{"formula": "amorphous HfO2 film on amorphous SiO2", "case": "O atom (bonded to 1 H at 0.96 Å and 3 Hf at 2.21 to 2.62 Å; bonded to the added H; 1.7 Å into the amorphous HfO2 from the interface) at an O vacancy with added H (charge +3; 0.9 Å into the amorphous HfO2 from the interface) in a stack", "xc": "PBEsol ΔSCF on HSE06 geometries", "remark": "atoms' shifts narrowly missed their lab check; one small model of the interface; includes a wider rearrangement of the stack; atoms move off their sites; the passivant doesn't stay bonded at the defect", "O 1s core-level shift relative to the same atom in the defect-free structure [eV]": 1.71, "contribution of initial-state effects to the oxygen 1s XPS shift compared with the same atom without the defect [eV]": 0.95, "final-state (screening) contribution to the O 1s binding energy shift relative to the same atom in the defect-free structure [eV]": 0.76}
{"formula": "amorphous In-Ga mixed oxide with a molar In-to-Ga ratio of 1:1", "case": "O atom (neighbours Ga at 1.82 Å (which has 4 O), Ga at 1.86 Å (5 O), In at 2.09 Å (5 O)), pristine structure from quench run 6", "xc": "r2SCAN ΔSCF", "remark": "not checked against measurements; a learned potential made the glass", "ΔE_B(O 1s) with respect to the pristine-film O average [eV]": 0.45}
{"formula": "adsorbate-free Rh (111) facet", "case": "O atom (in C4CrO4; bonded to C, and to Rh of the surface; one of 2 alike) of reacted Cr(CO)6 (split into C4CrO4 (on Rh) and 2 × CO (on Rh)), adsorbed at an areal density of 1.01/nm²", "xc": "r2SCAN ΔSCF on r2SCAN+rVV10 geometries", "remark": "not checked against measurements; other products may be lower", "BE(O 1s) + Φ(adsorbate-free surface) − BE(O 1s, O bonded to C in Cr(CO)6 gas) [eV]": -3.77, "O 1s BE shift, initial-state part (adsorbate-free surface WF added, reference: O bonded to C in gas-phase Cr(CO)6) [eV]": -0.66, "O 1s BE shift due to final-state effects, referenced to O bound to C in Cr(CO)6 vapor (WF of the adsorbate-free surface added to the BE) [eV]": -3.11}
{"formula": "amorphous In-Ga-Zn-O (In:Ga:Zn = 5:1:6)", "case": "O atom (of those within 4 Å) whose 1s level changes most at an O vacancy holding one H (charge +1)", "xc": "HSE06 ΔSCF on r2SCAN geometries", "remark": "not checked against measurements; a learned potential made the glass; without the cell's charged background, about 0.2 eV higher per unit of positive charge; some sites include a lasting rearrangement of the glass", "O 1s core-level shift (CLS) averaged over 21 sites and referenced to the mean O binding energy in the defect-free film [eV]": 0.16, "O 1s chemical shift with respect to the average O 1s binding energy in the defect-free film, lowest of 21 sites [eV]": -0.68, "O 1s core-level shift (CLS) from the mean O 1s BE of the defect-free film, maximum across 21 sites [eV]": 0.85, "O 1s core-level shift (CLS) from the mean O 1s binding energy of the defect-free film, averaged over the 3 sites with 2 In and 1 Ga nearest neighbours [eV]": 0.28, "O 1s core-level shift (CLS) from the mean O 1s binding energy of the defect-free film, averaged over the 3 sites with 2 In and 1 Zn nearest neighbours [eV]": 0.09, "O 1s core-level shift (CLS) from the mean O 1s binding energy of the defect-free film, averaged over the 7 sites with 1 In and 3 Zn nearest neighbours [eV]": 0.11}
{"formula": "amorphous In-Ga mixed oxide with a molar In-to-Ga ratio of 1:2", "case": "O atom (neighbours Ga at 1.82 Å (which has 4 O), In at 2.12 Å (6 O), In at 2.15 Å (6 O)), pristine structure from quench run 6", "xc": "HSE06 ΔSCF on r2SCAN geometries", "remark": "not checked against measurements; a learned potential made the glass", "ΔE_B(O 1s) with respect to the pristine-film O average [eV]": -0.74}
{"formula": "amorphous In-Ga-Zn-O (In:Ga:Zn = 2:3:1)", "case": "O atom (neighbours Ga at 1.89 Å (which has 4 O), In at 2.08 Å (6 O), In at 2.12 Å (6 O); 3.74 Å from the defect) at interstitial H (charge -1; as H on metal; nearest metals Ga at 1.9 Å, Ga at 2.0 Å, In at 2.0 Å, Zn at 2.6 Å and In at 3.3 Å)", "xc": "r2SCAN ΔSCF", "remark": "not checked against measurements; a learned potential made the glass; usually not the lowest form at this charge; without the cell's charged background, about 0.2 eV higher per unit of positive charge", "ΔE_B(O 1s) with respect to the pristine-film O average [eV]": -0.05}
{"formula": "amorphous In-Ga-Zn oxide (In:Ga:Zn = 5:1:3)", "case": "O atom (neighbours Zn at 2.08 Å (which has 4 O), In at 2.17 Å (6 O), In at 2.18 Å (6 O), In at 2.29 Å (5 O)), defect-free, quenched sample 5", "xc": "HSE06 ΔSCF on r2SCAN geometries", "remark": "not checked against measurements; a learned potential made the glass", "ΔE_B(O 1s) with respect to the pristine-film O average [eV]": -0.22}
{"formula": "adsorbate-free Ir (111) facet", "case": "O atom (in O3Ru; bonded to Ru, and to Ir of the surface; one of 2 alike) of the adsorbed product of the step RuO4 → RuO3* + O*, adsorbed at an areal density of 0.98/nm²", "xc": "r2SCAN ΔSCF on r2SCAN+rVV10 geometries", "remark": "not checked against measurements; the product may have lower forms", "BE(O 1s) + Φ(adsorbate-free surface) − BE(O 1s, O bonded to Ru in RuO4 gas) [eV]": -4.09, "O 1s BE shift, initial-state part (adsorbate-free surface WF added, reference: O bonded to Ru in gas-phase RuO4) [eV]": -0.70, "O 1s BE shift due to final-state effects, referenced to O bound to Ru in RuO4 vapor (WF of the adsorbate-free surface added to the BE) [eV]": -3.39}